DFT results

| Compound | Space group | Functional | Result |
|---|---|---|---|
| Lu4NiN3 | P4mm, No. 99 | DFT-LDA | density 12.16 g/cm3; energy relative to competing phases 52 meV/atom; Fermi-level density of states 0.19 per eV per atom |
| VTcN | P4/nmm, No. 129 | r2SCAN meta-GGA | density 8.50 g/cm3; energy relative to competing phases 55 meV/atom; atomisation energy per atom 6.09 eV atom⁻¹; Fermi-level density of states 0.51 per eV per atom |